Calculated properties

CdZnO2 [Pmn21], (100) surface, 10.2 Å film
functional: PBE+U
electron affinity χ: 5.0 eV

Li₅NCl₂ [R3̄m, No. 166], (112̄0) slab, 5.4 Å thick film
functional: r2SCAN+D3(BJ)
electron affinity χ: 1.2 eV

ordered Sn₀.₅Si₀.₅O₂ [Cmmm, No. 65], (010) slab, 9.8 Å thick film
functional: PBEsol
electron affinity χ: 5.8 eV

gallium sesquisulfide (Ga₂S₃) [Imm2, No. 44], (110) slab, 13.7 Å thick film
functional: LDA
electron affinity χ: 4.4 eV

ordered GeTe₀.₅Se₀.₅ [R3m, No. 160], (112̄0) slab, 6.1 Å thick film
functional: PBE
electron affinity χ: 4.4 eV

tantala (Ta₂O₅) [Cmmm, No. 65], (010) slab, 19.5 Å thick film
functional: PBE
electron affinity χ: 4.5 eV
lab value: Ta2O5 (phase not stated): electron affinity 3.3 eV

wurtzite LiBr [P63mc], (10-10) surface, 7.2 Å film
functional: PBE
electron affinity χ: 2.1 eV

rock-salt scandium mononitride [Fm3̄m, No. 225], (001) slab, 9.0 Å thick film
functional: optB88-vdW
electron affinity χ: 3.4 eV

calcium metavanadate (CaV₂O₆) [C2/m, No. 12], (110) slab, 10.3 Å thick film
functional: PBEsol
electron affinity χ: 4.8 eV

ferroelectric sodium nitrite, (110) slab, 5.9 Å thick film
functional: PBE
electron affinity χ: 3.0 eV

germanium(IV) sulfide (GeS₂), ultrathin sheet
functional: LAK
electron affinity χ: 4.0 eV

SrCdZnAs2 [P3m1], (11-20) surface, 6.5 Å film
functional: PBEsol
electron affinity χ: 3.6 eV

silicon dioxide (SiO₂) [I4₁/amd, No. 141], (100) slab, 7.0 Å thick film
functional: PBE+D3
electron affinity χ: 2.7 eV
lab value: SiO2 (amorphous): electron affinity 0.9 eV (300 K, approximate)

Ga2SeS, sheet
functional: HSE06
remark: doubtful
electron affinity χ: 3.5 eV

GeS, Pb substituting for Ge in a sheet, 1 in 16
functional: PBEsol
remark: doubtful
electron affinity χ: 3.5 eV

potassium yttrium tetrafluoride (KYF₄), (112̄0)-oriented film, slab thickness of about 8 Å, surface indexed in the ordered cell
functional: LDA
electron affinity χ: 1.7 eV

tantalum niobium oxide (TaNbO₅) [Cm, No. 8], (010) slab, 9.6 Å thick film
functional: PBE
electron affinity χ: 4.1 eV

wurtzite zinc sulphide [P6₃mc, No. 186], (101̄0) slab, 9.7 Å thick film
functional: PBE
electron affinity χ: 3.4 eV
lab value: ZnS (phase not stated): electron affinity 3.9 eV (300 K)

Bi3Sb3Se4Te5 [Cm], sheet, 1 layer
functional: rVV10
remark: doubtful
electron affinity χ: 4.6 eV

wurtzite cadmium selenide, (101̄0) slab, 11.2 Å thick film
functional: PBE+D3(BJ)
electron affinity χ: 4.5 eV
lab value: CdSe (hexagonal, P63mc): electron affinity 4.95 eV

ordered K₀.₅Na₀.₅F [R3̄m, No. 166], (112̄0) slab, 8.7 Å thick film
functional: HSE06@PBE
electron affinity χ: 0.9 eV

antimony triselenide (Sb₂Se₃) [Pnma, No. 62], ultrathin sheet, number of layers: 1
functional: PBE+D3(BJ)
electron affinity χ: 4.4 eV
lab value: Sb2Se3 (Pnma): electron affinity 4.15 eV

Al2AsSb [R3m], (11-20) surface, 10.6 Å film
functional: PBE
electron affinity χ: 4.4 eV

mercuric telluride (HgTe), (110)-oriented film, around 12 angstroms thick, outermost tellurium swapped out for sulfur
functional: LDA
electron affinity χ: 5.4 eV

wurtzite aluminium phosphide, (101̄0) slab, 10.0 Å thick film
functional: HSE06@PBE
electron affinity χ: 3.6 eV

gallium scandium oxide (GaScO₃) [C2/m, No. 12], (100) slab, 19.0 Å thick film
functional: PBE
electron affinity χ: 3.0 eV

ordered Ga₀.₂₅Al₀.₇₅N [Cm, No. 8], (010) slab, 7.9 Å thick film
functional: PBE
electron affinity χ: 3.3 eV

B₃BiAsSb [P3m1, No. 156], (112̄0) slab, 7.3 Å thick film
functional: PBEsol
electron affinity χ: 4.5 eV

ordered CdBeS₁.₅Te₀.₅ [P3m1, No. 156], (112̄0) slab, 9.8 Å thick film
functional: PBE
electron affinity χ: 3.7 eV

ordered Hg₀.₅Zn₀.₅F₂ [Cmmm, No. 65], (100) slab, 14.0 Å thick film
functional: PBE0@PBE
electron affinity χ: 5.6 eV

ordered Ge₀.₅Si₀.₅O₂ [P2₁/c, No. 14], (001) slab, 7.0 Å thick film
functional: PBEsol
electron affinity χ: 4.3 eV

In₂AlPAs₂ [Cm, No. 8], (010) slab, 6.3 Å thick film
functional: LDA
electron affinity χ: 4.8 eV